Within DFT (r2SCAN), a sheet of V2O5 (+1.5% uniaxial strain along a shortest lattice vector) is found to have an ionization potential (IP) of 9.14 eV.